Computed values

| Compound | Space group | Functional | Remark | Barrier to splitting gaseous H2S in r2SCAN [eV] |
|---|---|---|---|---|
| SnPt7Si2(0 0 1) surface | I4/mmm | r2SCAN | on the Pt side of (001), with the saddle 0.89 eV below the gas | 0.00 |